tetragonal MgHf3S6 (I4_1/amd, #141) | r2SCAN+rVV10, for the best-conducting or the mean polarisation (remark: above a zero of ε1 at 1.51 eV that is too damped to count) | lowest plasmon energy (best-conducting or mean polarization) 19.81 eV
monoclinic Mn5Fe4As2Se5 (C2/m, #12) | r2SCAN | crystal density 6.08 g cm⁻³ | E_hull (compound itself excluded from the hull) 59 meV atom⁻¹ | cohesion energy 3.88 eV atom⁻¹ | electronic density of states at the Fermi level N(EF) 0.17 per eV per atom
tetragonal In2SbTe (P4/mmm, #123) | r2SCAN+rVV10, with independent particles | k (film, λ = 193 nm) 2.03 | real part of the film's complex refractive index at 193 nm 1.12 | thickness for OD 3 at 193 nm 55 nm
orthorhombic CuPtO2 (Pmmm, #47) | r2SCAN+U | shear modulus μ 29 GPa | Young's modulus E 83 GPa
Sc4Tc3Ni (Im-3m), spin-orbit: if heavy | r2SCAN | ω_log (r2SCAN, with any SOC correction) 10.6 meV | defect-free London length λL calculated with r2SCAN, including the spin-orbit correction if any 49 nm | intrinsic coherence length ξ0 (r²SCAN, SOC-corrected where applicable) 16 nm | spread of the SC gap Δ(k) over the FS (r2SCAN, incl. any SOC correction) 79 % | product λ⟨ω²⟩ of EPC constant and mean square phonon frequency in r2SCAN, with any SOC correction 250 meV² | depairing current density Jd of the defect-free crystal 258 MA/cm²
K2LiSbSe2S2 (Fmm2) | r2SCAN+rVV10 | magnetic moment per atom 0.0 μ_B/atom
CaDy2Ta2WN6 (Cmcm), (010) surface | r2SCAN | specific surface energy 2.1 J/m^2
orthorhombic AuGaTe2 (Ibam, #72) | HSE06 | calculated band gap 0.8 eV
orthorhombic Ca2SnO4 (dicalcium stannate) (Pbam, #55), temperature: 300 | Boltzmann equation in PET-MAD, on a structure that the potential relaxed and DFT didn't | relative coherence contribution to the lattice thermal conductivity at room temperature (BTE, machine-learned potential) 3.37 % | relative contribution of four-phonon processes to the scattering of heat-carrying modes at room temperature, from the Boltzmann transport equation with a machine-learned potential 4.6 % | phonon mean-free-path at a normalised accumulated thermal conductivity of 0.5 at room temperature (Peierls–Boltzmann equation, ML interatomic potential) 28.0 nm | phonon thermal conductivity along a at room temperature from the BTE with MLIP force constants 8.16 W/mK | MLIP-based phonon thermal conductivity in the b direction at room temperature from Boltzmann transport theory 7.74 W/mK | c-axis lattice thermal conductivity at room temperature from the Boltzmann transport equation with a machine-learned potential 16.97 W/mK
trigonal Rb3Au3Zn4 (P-3m1, #164), spin-orbit: if heavy | the Boltzmann equation for a metal (r2SCAN, scaled by Ziman's formula, with PBEsol's spin-orbit correction) | Ziman resistivity ρe-ph at T = 77 K (r²SCAN plus SOC correction, if any) 5.28 μΩ·cm
Cs4RbSnP3 (P21/c) | r2SCAN+rVV10 | E_form -0.5 eV atom⁻¹
wurtzite aluminium antimonide | HSE06 | calculated smallest valence-to-conduction band separation at the same k-point 1.62 eV [measured: AlSb (zincblende, F-43m): smallest direct gap = 2.3 eV (295 K, critical point E0, electroreflectance)]